Simulation summary

With PW91, we obtain for the HfSiC₂(112̄0) surface (space group #156) (8.4 Å thick layer) an IP of 3.8 eV.
With PBEsol, we obtain for a substitutional manganese impurity at the cobalt site (Mn_Co) in CoNiSi₄ (space group #166) (substitution level 1/4) a lattice parameter a of 3.780 Å, a c-axis lattice parameter of 18.53 Å, a ⟨d⟩ from the doped site to its 8 NNs of 2.298 Å and a relative change in mean atomic volume of 0.676 %.
With PBE, we obtain for a neutral oxygen interstitial (Oᵢ) in Ag₃O₄ (silver(II,III) oxide) (space group #14) (supercell size: 28 atoms, chemical potential limit: Ag-rich) (remark: doubtful: it includes the strain energy of another functional's geometry) an E_f of 1.3 eV.
Calculations on the (001) surface of ZnSnO₃ (zinc metastannate) (space group #12) (22.9 Å thick layer) with PBE yield a surface formation energy of 0.8 J m⁻².
With PBE+D3, we obtain for the Si₂CN₄(100) surface (space group #41) (8.3 Å thick layer) an IP of 6.7 eV.
With LDA, we obtain for the (101̄0) surface of TaN (tantalum nitride) (space group #189) (7.5 Å thick layer) a density of electronic states g(E) within roughly 0.2 eV on either side of the Fermi level of 0.366 states/eV per atom.
Calculations on a neutral niobium vacancy (V_Nb) in cubic niobium carbide (cell size N_atoms = 54) with PBEsol yield a density of electronic states g(E) within roughly 0.4 eV on either side of the Fermi level of 0.333 states/eV per atom.
Calculations on PdCoNi₅AgIn₄ (space group #25) with PBE yield a heat of formation of 0.0 eV atom⁻¹.